First-principles data

Task: estimate the r2SCAN result for Ba3V2O8 (space group R-3m).
Answer: formation energy -3.15 eV per atom